Calculated properties

At the DD-RSH-CAM level, a Br atom occupying an O lattice site in monoclinic hafnium oxide [P2_1/c, monoclinic] (Wyckoff position 4e, coordinated by 3 Hf and 1 O at an average distance of 2.19 Å) (remark: a lower state may be missing; this method missed its lab check) shows a trap level Et − Ev (3+/+) of 1.59 eV and a trap depth Ec − Et (3+/+) of 5.26 eV.

At the r2SCAN ΔSCF on r2SCAN+rVV10 geometries level, a surface Zn atom (bonded to H and 3 O; 1.0 Å below the adsorbate-free surface's top heavy atom) beside reacted SiHMe3 (split into C3H9Si (on O) and H (on Zn)) on hydroxylated wz-ZnO(0001) (5.6 μ-OH nm⁻²) (adsorbate coverage of 0.92 per nm²) (remark: its lab check passed, but had no case like this; the slab has an unscreened polarization field; other products may be lower) shows a screening component of the substrate-referenced zinc 2p3/2 binding-energy shift of -0.24 eV.

According to transition-state theory on r2SCAN+rVV10, the etch step *PH2 + *PH → *P + PH3(g) (PH3 forming from PH2 and a neighbouring PH; once the site has reacted with 3 HBr) on adsorbate-free GaP(110) (1.25 nm² surface cell) (remark: not checked against measurements; the initial surface may have a lower form; the products lie above the transition state) has a decadic logarithm of the rate coefficient in s⁻¹ for passage over the barrier at 25 °C of -19.0, a decadic logarithm of the rate coefficient in s⁻¹ for passage over the barrier at 250 °C of -4.9 and a decadic logarithm of the rate coefficient in s⁻¹ for passage over the barrier at 600 °C of 2.7.

At the r2SCAN level, Al on Ga's site next to In on Ga's site in wurtzite GaN [P63mc] (charge 0) (remark: such values missed their lab check) shows an initial-state N 1s BE shift vs. pristine bulk (one atom, 1.2 Å from defect center) of -0.33 eV, an initial-state contribution to the N 1s XPS binding-energy shift from the pristine crystal, averaged over 2 atoms 2.5 Å from the defect centre of -0.15 eV, an initial-state contribution to the N 1s XPS binding-energy shift from the pristine crystal, averaged over 2 atoms 2.7 Å from the defect centre of -0.13 eV, an initial-state N 1s BE shift vs. pristine bulk (one atom, 3.3 Å from defect center) of -0.23 eV, an initial-state N 1s BE shift vs. pristine bulk (one atom, 3.5 Å from defect center) of -0.12 eV and an initial-state N 1s BE shift vs. pristine bulk (one atom, 3.6 Å from defect center) of 0.11 eV.

At the LAK on r2SCAN geometries level, BP:Te (F-43m, [Te] = 1.3×10²¹ cm⁻³, 3.12% of the P sublattice) (neutral dopants on a regular lattice, r2SCAN cell of the dopant-free crystal, SOC off) (remark: not checked against measurements) shows a dopant-induced VB edge shift (host-core reference) of -0.042 eV, a spectral weight retained by the valence band edge of 99 %, a Te contribution to the valence band maximum of 2.4 %, an EC(doped) − EC(undoped) with the host cores aligned of -0.105 eV, a band-unfolding weight of the CBM state of 99 % and a Te contribution to the conduction band minimum of 5.9 %.

At the RPBE at r2SCAN's lattice level, a B atom occupying a Ga lattice site adjacent to an As-on-Ga antisite defect in zinc blende gallium arsenide (charge 0, Cs symmetry, local vibrational mode: the 3rd highest of 3) shows a harmonic frequency calculated in the 64-atom host supercell with one k-point of 493 cm⁻¹.

According to r2SCAN+rVV10//rev-vdW-DF2, Al(CH3CH(CH2)CH3)(N(CH3)2) adsorbed on Al-terminated D023-ZrAl3(110) (remark: the same calculation in rev-vdW-DF2 missed its lab check) has a formation energy relative to Al(s), CH4(g), NH3(g) and H2(g) of 2.76 eV.

According to transition-state theory on r2SCAN+rVV10, one H2 molecule in amorphous La2Si2O7 (at one cell's bottleneck, in a ring of 2 La, 4 Si and 6 O atoms, centred 1.79 Å from the nearest atom of the undisturbed glass, closest contact H to O 2.05 Å) (remark: not checked against measurements; a learned potential made the glass; bonds of the glass change; uncertain by an order of magnitude or more; a real film may be far more permeable) has a log10(P in mol/m/s/Pa) for the given cell, dilute-gas regime, 25 °C of -27.1, a log10(P in mol/m/s/Pa) for the given cell, dilute-gas regime, 200 °C of -21.9, a log10(P in mol/m/s/Pa) for the given cell, dilute-gas regime, 400 °C of -19.3 and a log10(P in mol/m/s/Pa) for the given cell, dilute-gas regime, 900 °C of -16.6.

At the r2SCAN+rVV10//rev-vdW-DF2 level, RuCl2(CO)3(ads) → RuCl2(CO)2(ads) + CO(ads) on the Al-terminated (100) surface of RuAl at a C2H5 precoverage of 3.7 nm⁻² (surface cell area 1.07 nm²) (remark: the same calculation in rev-vdW-DF2 missed its lab check on clean surfaces' barriers; the layer rearranges into a higher form than its reference, and a lower one may exist) shows an activation barrier relative to the adsorbed reactant of 0.82 eV.

At the TASK level, near-interfacial V_O in an amorphous La2O3/SiO2 bilayer, both layers amorphous (d = 4.0 Å from interface 2 into a-La2O3, local coordination 4 × La) (remark: one site in one model; a metastable level in HSE06; the glass itself may hold the carrier; not converged with the cell's size; the same calculation in HSE06 missed its lab check) shows a thermodynamic transition level ε(+1/0) relative to the valence band maximum of amorphous La2O3 of 3.90 eV.

At the harmonic transition-state theory on r2SCAN+rVV10//rev-vdW-DF2 level, the reaction Ir(acac)(CO)2* → Ir(CH3C(O)CC(CH3)O)(CO)2* + H* on Ir(211) precovered with 4.4 Al per nm² (1.82 nm² cell, acac: acetylacetonate) (remark: the same calculation in rev-vdW-DF2 missed its lab check on clean surfaces' barriers; only an estimate, as no saddle converged; may be too fast, as any rise to the separated fragments isn't counted) shows a base-10 logarithm of the reactive sticking coefficient at 300 °C of 0.0.

At the RPBE ΔSCF on r2SCAN+rVV10 geometries level, a surface Pt atom (bonded to H and 9 Pt; level with the adsorbate-free surface's top heavy atom; one of 3 alike) beside the adsorbed product of the step Pt(MeCp)Me3 → C9H15Pt* + H* (Pt(MeCp)Me3 dissociates at a C-H bond of the ring's methyl) on bare (111)-oriented platinum surface (adsorbate coverage of 0.94 per nm²) (remark: its lab check passed, but had no case like this; the program warned about the relaxation's electronic state; the product may have lower forms) shows a Pt 4f7/2 core-level binding energy (CLBE, Fermi-level reference, aligned to one measured peak) of 70.87 eV and a Pt 4f7/2 chemical shift referenced to the substrate's own Pt 4f7/2 line of -0.20 eV.

At the HISS level, the Fe interstitial adjacent to a substitutional Ge dopant in diamond cubic silicon (total spin moment of 3 μB in the +1 charge state and 2 μB in the 0 charge state) (remark: the pair isn't bound at some charges) shows a mass-weighted structural difference ΔQ = (Σ mi ΔR_i²)^½ between charge states +1 and 0 of 1.08 amu^½ Å and a largest shift in atomic position between the relaxed +1 and 0 charge states of 0.10 angstrom.

At the r2SCAN+rVV10 level, a tetragonal PbZr0.5Ti0.5O3(001) thin film (space group P4mm) with gold (001) top and bottom electrodes shorted together (17 cation planes thick, ending in PbO, ordered alloy, fcc Au strained to fit the film, abrupt single-domain model, planes counted from the interface that the polarization points away from) (remark: not checked against measurements) shows an electronic density of states D(EF) in cation layer 1 of 0.0089 per eV per cation, an electronic density of states D(EF) in cation layer 2 of 0.0073 per eV per cation, an electronic density of states D(EF) in cation layer 3 of 0.00037 per eV per cation, an electronic density of states D(EF) in cation layer 4 of 0.00046 per eV per cation, an electronic density of states D(EF) in cation layer 5 of 1.2e-05 per eV per cation and an electronic density of states D(EF) in cation layer 6 of 3.1e-05 per eV per cation.

According to harmonic transition-state theory on r2SCAN+rVV10//rev-vdW-DF2, the reaction Si3H8* → SiH3SiH2* + SiH3* on Si-terminated PtSi(011) (axes b < a < c) precovered with 6.3 Cl per nm² (1.58 nm² cell) (remark: the same calculation in rev-vdW-DF2 missed its lab check on clean surfaces' barriers) has a log10 kf(200 °C) in s⁻¹ of -9.5, a log10 kf(300 °C) in s⁻¹ of -5.9, a log10 kf(400 °C) in s⁻¹ of -3.3 and a log10 of the unblocked reaction probability per gas-surface encounter at 300 °C (no blocking by the layer) of -19.6.

At the r2SCAN on r2SCAN+rVV10 geometries level, a Ni atom (in H3N2Ni; bonded to 2 N, and to 2 O of the surface) of the adsorbed product of the step O-Ni(acac)* + N2H4 → O-Ni(NHNH2)* + Hacac (earlier: Ni(acac)2 binds at O-H and loses acac as Hacac) on (101) face of alpha-cristobalite SiO2 carrying 4.9 hydroxyls per square nanometre as single silanols (adsorbate coverage of 0.61 per nm²) (remark: the product may have lower forms; less sure, as electrons probably drifted into a level that the hole pulls down) shows a Ni Bader charge (core-hole state, incl. hole charge) of 1.03 e and an adsorbate Bader electron gain in the core-hole state (overstates charge transfer) of 0.37.

At the PBEsol ΔSCF on r2SCAN+rVV10 geometries level, a Cl atom (in BCl2; bonded to B; one of 2 alike) of reacted BCl3 (split into BCl2 (on N) and Cl (on Si)) on bare β-Si3N4 (10-10) surface (adsorbate coverage of 0.76 per nm²) (remark: its lab check passed, but had no case like this; other products may be lower) shows a Cl 2p3/2 BE (vs. E_vac of the adsorbate-free surface, one-point calibration to experiment) of 205.35 eV.

According to PBEsol on HSE06 geometries, a Ti atom occupying a Hf lattice site adjacent to a La atom occupying a Hf lattice site in HZO (HfZrO4) [Pc, monoclinic] (polar orthorhombic phase, Hf and Zr in alternate (001) planes, charge 0, spin 1/2, about C1 symmetry, nucleus: Zr with 7 O at 2.03 to 2.29 Å, 2.26 Å from the atom with the most spin) (remark: hardly checked against measurements for such a metal; a lower, rearranged state exists; the isotropic part lacks core polarization) has an axial hyperfine parameter b of ⁹¹Zr (defined by A∥ = a + 2b) of -0.44 MHz.

According to r2SCAN on HSE06 geometries, a Ru atom occupying a Zr lattice site in monoclinic zirconia (charge +2, spin 1, about C1 symmetry, nucleus: O with 1 Ru at 2.03 Å and 3 Zr at 2.23 to 2.40 Å, 2.03 Å from the atom with the most spin) (remark: the ground state is unsure) has a ¹⁷O quadrupole coupling constant of -5.63 MHz and a spin density integrated over the atom's Voronoi cell of 0.090 electrons.

At the PBEsol + Landauer transport level, F at the Σ9 (114)[1-10] symmetric tilt boundary in face-centred cubic Rh (substitutional (Rh replaced), solute loading 0.82 atoms per nm²) (remark: the same calculation in r2SCAN missed its lab check on pure metals' clean boundaries; may not be converged) shows a change in specific resistance relative to the clean grain boundary of 0.008 fΩ m², a RA product of 0.427 fΩ m², an average reflection probability R of 50.2 % and a Landauer conductance per unit area of 1.174 ×10¹⁵ S/m².

At the RPBE on r2SCAN geometries level, one impact of a neutral 50 eV Ar atom on (100) face of Si0.5Ge0.5 with a dimer reconstruction of 2×1 periodicity and one chemisorbed chlorine per dimer atom (incident at 55° from the normal, on a line that passes 1.64 Å from Cl 2.0 Å above the top and 1.44 Å from Cl 1.9 Å above the top, slab at 0 K, at the moment of the greatest force on the projectile) (remark: not checked against measurements; one trajectory, not a mean) shows a potential energy change ΔE_pot from the resting slab and far-off projectile of 12.54 eV.

At the r2SCAN level, F on C's site next to Ti on Si's site in 4H-SiC [P63mc] (in its lowest form at each charge) (remark: its two charges lie on unlike sites or axes; not checked against measurements) shows a trap level Et − Ev (+/0) of 1.65 eV, a d(ET − EV)/dp, +1/0 level of 14 meV/GPa and a d[EC − ε(+1/0)]/dP of -12 meV/GPa.

According to PBEsol, amorphous Ti72Al18O10 (melt-quenched) (remark: a learned potential made the glass) has a typical O–O NN distance of 2.83 angstrom, a typical distance from O to its nearest Al neighbor of 3.37 angstrom, a typical distance from O to its nearest Ti neighbor of 2.00 angstrom, a typical Al–Al NN distance of 2.74 angstrom, a typical distance from Al to its nearest Ti neighbor of 2.66 angstrom and a typical Ti–Ti NN distance of 2.66 angstrom.

At the RPBE level, diffusion of the pair of substitutional Ti and a vacancy on Si sites in bulk fluorite CoSi2 (remark: not checked against measurements) shows an E_mig of 1.87 eV.